Calculated properties

Formula; Case; Method; Remark; Result
complexation of aqueous [Zr(OH)4(H2O)2] by NH3 to form [Zr(NH3)(OH)4(H2O)] with loss of H2O; -; ωB97M-V/SMD//B3LYP-D4 with no outer waters; not checked against measurements, and ωB97M-V/SMD's mean absolute error on binding constants is 8.1 log units; "log10 of the equilibrium constant at 25 °C 2.4; standard Gibbs energy of reaction at 25 °C -13.5 kJ/mol"
the aqueous equilibrium [Hf(OH)4(H2O)2] + C4H6O6 ⇌ [Hf(C4H3O6)(OH)(H2O)4] + H2O; ligand, in any protonation state: L-tartrate; PBE0-D3(BJ)/SMD//B3LYP-D4 with 12 explicit outer waters; not checked against measurements, and ωB97M-V/SMD's mean absolute error on binding constants is 1.8 log units; log10 of the equilibrium constant at 25 °C 7.6
complexation of aqueous [NbO(OH)3(H2O)2] by NH2OH to form [NbO(NH2OH)(OH)3(H2O)] with loss of H2O; ligand, in any protonation state: hydroxylamine; PBE0-D3(BJ)/SMD//B3LYP-D4 with 12 explicit outer waters; not checked against measurements, and ωB97M-V/SMD's mean absolute error on binding constants is 1.8 log units; log10 of the equilibrium constant at 25 °C 5.1
complexation of aqueous [TiF(OH)3(H2O)2] by HF to form [TiF2(OH)2(H2O)2] with loss of H2O; -; ωB97M-V/C-PCM//B3LYP-D4 with no outer waters; not checked against measurements, and ωB97M-V/SMD's mean absolute error on binding constants is 8.1 log units; log10 of the equilibrium constant at 25 °C 10.0
aqueous equilibrium [AsO2(OH)2]⁻ + C2H2O4 ⇌ [As(C2O4)(OH)4]⁻; ligand, in any protonation state: oxalate; DLPNO-CCSD(T)/CBS//B3LYP-D4 plus ωB97M-V/SMD solvation with no outer waters; not checked against measurements, and ωB97M-V/SMD's mean absolute error on binding constants is 8.1 log units; log10 of the equilibrium constant at 25 °C -0.3
the aqueous equilibrium [TiF5(OH)]²⁻ + HF ⇌ [TiF6]²⁻ + H2O; -; ωB97M-V/C-PCM//B3LYP-D4 with no outer waters; not checked against measurements, and ωB97M-V/SMD's mean absolute error on binding constants is 8.1 log units; log10 of the equilibrium constant at 25 °C 11.5
aqueous equilibrium [GeF3(OH)2]⁻ + HF ⇌ [GeF4(OH)(H2O)]⁻; -; PBE0-D3(BJ)/SMD//B3LYP-D4 with 12 explicit outer waters; not checked against measurements, and ωB97M-V/SMD's mean absolute error on binding constants is 1.8 log units; log10 of the equilibrium constant at 25 °C 3.2
the aqueous equilibrium [TiO(H2O)5]²⁺ + Cl⁻ + H⁺ ⇌ [TiCl(OH)(H2O)4]²⁺ + H2O; -; ωB97M-V/SMD//B3LYP-D4 with no outer waters and a literature proton hydration energy; not checked against measurements, and ωB97M-V/SMD's mean absolute error on binding constants is 8.1 log units; "log10 of the equilibrium constant at 25 °C -3.7; standard Gibbs energy of reaction at 25 °C 21.0 kJ/mol"
the aqueous equilibrium [B(OH)4]⁻ + C2H5NO2 ⇌ [B(C2H4NO2)(OH)3]⁻ + H2O; ligand, in any protonation state: glycinate; ωB97M-V/SMD//B3LYP-D4 with 12 explicit outer waters; not checked against measurements, and ωB97M-V/SMD's mean absolute error on binding constants is 1.8 log units; "log10 of the equilibrium constant at 25 °C -2.4; standard Gibbs energy of reaction at 25 °C 13.9 kJ/mol"
complexation of aqueous [MoO2(OH)2(H2O)] by C9H7NO to form [MoO2(C9H6NO)(OH)(H2O)] with loss of H2O; ligand, in any protonation state: 8-hydroxyquinolinate; LC-ωPBE-D3(BJ)/SMD//B3LYP-D4 with no outer waters; not checked against measurements, and ωB97M-V/SMD's mean absolute error on binding constants is 8.1 log units; log10 of the equilibrium constant at 25 °C 6.6
aqueous conversion of TaO(OH)3(H2O)2, NO3⁻ and H⁺ into Ta(NO3)(OH)4(H2O) plus H2O; ligand, in any protonation state: nitrate; ωB97M-V/C-PCM//B3LYP-D4 with no outer waters and a literature proton hydration energy; not checked against measurements, and ωB97M-V/SMD's mean absolute error on binding constants is 8.1 log units; log10 of the equilibrium constant at 25 °C 3.9
the aqueous equilibrium [MoO2(O2)(H2O)2] + H2O2 ⇌ [MoO(O2)2(H2O)2] + H2O; ligand, in any protonation state: peroxide; r²SCAN-D4/SMD//B3LYP-D4 with 12 explicit outer waters; not checked against measurements, and ωB97M-V/SMD's mean absolute error on binding constants is 1.8 log units; log10 of the equilibrium constant at 25 °C 5.9
the aqueous equilibrium [TaO(OH)3(H2O)2] + C3H7NO3 ⇌ [Ta(C3H6NO3)(OH)4] + 2 H2O; ligand, in any protonation state: L-serinate; DLPNO-CCSD(T)/CBS//B3LYP-D4 plus ωB97M-V/SMD solvation with no outer waters; not checked against measurements, and ωB97M-V/SMD's mean absolute error on binding constants is 8.1 log units; log10 of the equilibrium constant at 25 °C 3.9
complexation of aqueous [MoO(OH)3(H2O)] by NH2OH to form [MoO(NH2OH)(OH)3] with loss of H2O; ligand, in any protonation state: hydroxylamine; ωB97M-V/SMD//B3LYP-D4 with no outer waters; not checked against measurements, and ωB97M-V/SMD's mean absolute error on binding constants is 8.1 log units; "log10 of the equilibrium constant at 25 °C 5.8; standard Gibbs energy of reaction at 25 °C -33.3 kJ/mol"
aqueous-phase association [Zr(H3SiO4)(OH)3(H2O)2] + H4SiO4 ⇌ [Zr(H3SiO4)2(OH)2(H2O)3]; ligand, in any protonation state: silicate; LC-ωPBE-D3(BJ)/SMD//B3LYP-D4 with no outer waters; not checked against measurements, and ωB97M-V/SMD's mean absolute error on binding constants is 8.1 log units; log10 of the equilibrium constant at 25 °C -0.8
complexation of aqueous [MoOF(OH)2(H2O)2] by HF to form [MoOF2(OH)(H2O)2] with loss of H2O; -; ωB97M-V/SMD//B3LYP-D4 with no outer waters; "not checked against measurements, and ωB97M-V/SMD's mean absolute error on binding constants is 8.1 log units; a structure keeps a stray imaginary mode"; "log10 of the equilibrium constant at 25 °C 5.7; standard Gibbs energy of reaction at 25 °C -32.7 kJ/mol"